Q: What does r²SCAN give for rhombohedral SrNiAuCd (space group R3m, No. 160) (+4.5% isotropic strain within the (11-20) plane)?
A: The density of states within about 0.2 eV of the Fermi level is 0.438 states/eV per atom, the mean Fermi velocity is 5.473 10⁵ m/s and the mean in-plane stress, positive in tension is 2.841 GPa.

Task: estimate the vdW-DF-cx result for 1T-manganese diselenide (space group P-3m1, No. 164) (+2.25% isotropic strain within the (0001) plane).
Answer: lowest optical phonon at the zone centre (negative if imaginary) 141.4 cm⁻¹

Q: What does OFR2 give for trigonal RuMoSi<sub>4</sub>C<sub>6</sub> (space group P3m1, No. 156)?
A: The volume is 11.1 Å³ per atom.

Q: What does rVV10 give for monoclinic CoFI (space group P2<sub>1</sub>/m, No. 11)?
A: The density of states within about 0.2 eV of the Fermi level is 0.401 states/eV per atom, the spin polarisation near the Fermi level is -66.28 %, the shear modulus (Hill average) is 14.13 GPa, the Young's modulus (Hill average) is 35.49 GPa, the largest spin moment on one atom is 2.394 μB and the Poisson's ratio (Hill average) is 0.256.

Q: What does r²SCAN give for orthorhombic LaYMn<sub>2</sub>Fe<sub>2</sub>P<sub>4</sub> (space group C222, No. 21)?
A: The lowest optical phonon at the zone centre (negative if imaginary) is 121.3 cm⁻¹.

Task: estimate the PET-OMAD-S (machine-learned potential) result for delafossite LaCuO2 (space group R-3m) (+1.2% biaxial strain in the (0001) plane).
Answer: lowest optical phonon at the zone centre (negative if imaginary) 81.44 cm⁻¹

Q: What does r²SCAN give for rhombohedral GeC (germanium carbide) (space group R-3m, No. 166) (-1.5% isotropic strain within the (10-10) plane)?
A: The volume is 12.0 Å³ per atom.

Q: What does r²SCAN give for CrAu3 (space group Pm-3m)?
A: The net magnetic moment is 1.16 μB per atom.

Q: What does PET-OMat-S (machine-learned potential) give for monoclinic Sr<sub>2</sub>Sc<sub>2</sub>O<sub>5</sub> (space group C2/m, No. 12)?
A: The volume is 14.4 Å³ per atom.

Task: estimate the LDA result for cubic Nb<sub>6</sub>TeSe (space group Pm-3, No. 200).
Answer: volume 16.9 Å³ per atom

Task: estimate the HSE06 result for In3GaSbAs3 (space group Amm2).
Answer: formation energy -0.33 eV per atom

Task: estimate the mBEEF result for monoclinic In<sub>2</sub>SnBi<sub>2</sub> (space group C2/m, No. 12) (remark: doubtful).
Answer: density of states within about 0.2 eV of the Fermi level 0.349 states/eV per atom

Q: What does r2SCAN+D4 give for rhombohedral In<sub>3</sub>GaPSb<sub>3</sub> (space group R3m, No. 160) (at a pressure of 0.5 GPa)?
A: The density of states within about 0.2 eV of the Fermi level is 0.030 states/eV per atom.

Task: estimate the HSEsol result for BaCd2N2 (space group P-3m1).
Answer: calculated band gap 0.81 eV

Task: estimate the r²SCAN result for monoclinic CoCd<sub>2</sub>O<sub>3</sub> (space group Cc, No. 9) (remark: not the ground state).
Answer: formation energy -1.13 eV per atom

Q: What does WC give for MgHgZn2Se4 (space group P-4m2) (-4.5% biaxial strain in the (001) plane, other dimensions held)?
A: The lowest optical phonon at the zone centre (negative if imaginary) is -31.45 cm⁻¹.

Task: estimate the r2SCAN+D3(BJ) result for triclinic AgAlP<sub>2</sub>Se<sub>5</sub>S (space group P1, No. 1).
Answer: volume 22.9 Å³ per atom

Q: What does GGA-PBEsol give for Cd2HgZn3S6 (space group P3m1)?
A: The elastic Debye temperature is 253.7 K.

Q: What does LDA give for SrCoSi6 (space group P4/mmm)?
A: The volume is 15.8 Å³ per atom.

Q: What does MS0 give for tetragonal VTaMoRu (space group P4mm, No. 99)?
A: The formation energy is -0.34 eV per atom.

Task: estimate the r²SCAN result for trigonal NaTlS (space group P3m1, No. 156).
Answer: formation energy -0.82 eV per atom

Q: What does PET-OMat-S (machine-learned potential) give for trigonal Cd<sub>2</sub>SnS<sub>2</sub>Se (space group P3m1, No. 156) (fixed Pb<sub>2</sub>SnS<sub>2</sub>Se cell) (remark: doubtful: a control may not isolate what it is meant to, or may not be quite as described)?
A: The lowest optical phonon at the zone centre (negative if imaginary) is -30.13 cm⁻¹.

Task: estimate the MEAM (force field) result for CoPd5 (space group P-62m) (+2.25% biaxial strain in the (10-10) plane) (remark: without LO-TO splitting).
Answer: highest zone-center phonon frequency 239 cm⁻¹

Task: estimate the LDA result for LiMgPtSn (space group F-43m).
Answer: formation energy -0.71 eV per atom